First-principles data

r²SCAN run on tetragonal PdFeHf2Sb2 (I-42d, #122) finished: static dielectric constant = 26
r²SCAN run on cubic ordered ZnTe0.125Se0.875 (F-43m, #216) finished: static dielectric constant = 10
r2SCAN+U and HSE06 run on orthorhombic CrTbO3 (Pnma, #62) finished: static dielectric constant = 16
r2SCAN and HSE06 run on triclinic CuCd2P2O8 (P-1, #2) finished: static dielectric constant = 7
r2SCAN+U and HSE06 run on rhombohedral AlFeO3 (R-3, #148) finished: static dielectric constant = 15
r2SCAN+U and HSE06 run on SrMn(SeO3)2 (P21/c) finished: static dielectric constant = 7
r²SCAN run on Li3In2(PO4)3 (R-3) finished: static dielectric constant = 7
r²SCAN run on monoclinic VSrF7 (P21/m, #11) finished: static dielectric constant = 11
r2SCAN and r2SCAN+rVV10 run on rhombohedral Ge2O3 (R-3, #148) finished: static dielectric constant = 10
r²SCAN run on orthorhombic SrGe2 finished: static dielectric constant = 21
r²SCAN run on tetragonal ZnBa2Se2F2 (P-4m2, #115) finished: static dielectric constant = 12
r²SCAN run on tetragonal InBa2O3Cl (P4/nmm, #129) finished: static dielectric constant = 19
r²SCAN run on β-SrCN2 (R-3m) finished: static dielectric constant = 7
r²SCAN run on tetragonal Au2SrF8 (I422, #97) finished: static dielectric constant = 4
r2SCAN+U and HSE06 run on monoclinic WYSr2O6 (C2/m, #12) finished: static dielectric constant = 26
r2SCAN and r2SCAN+rVV10 run on USb2O6 (C2/m) finished: static dielectric constant = 18
r²SCAN run on rhombohedral InMg2SbO6 (R3, #146) finished: static dielectric constant = 10
r2SCAN and HSE06 run on rhombohedral Cr3Al2CoS8 (R3m, #160) finished: static dielectric constant = 12
r²SCAN run on rhombohedral Ga4HgP4Se (R3m, #160) finished: static dielectric constant = 14
r²SCAN run on orthorhombic SnSr2 (Pnma, #62) finished: static dielectric constant = 24
r²SCAN run on rhombohedral CaBa2B6O12 (R-3c, #167) finished: static dielectric constant = 7
r2SCAN+U+rVV10 and HSE06 run on monoclinic Ni(HSeO3)2·4H2O (C2/c, #15) finished: static dielectric constant = 6
r2SCAN and r2SCAN+rVV10 run on cubic BiK3S3 (P213, #198) finished: static dielectric constant = 8
r²SCAN run on monoclinic Hf3Sr2O8 (C2/m, #12) finished: static dielectric constant = 14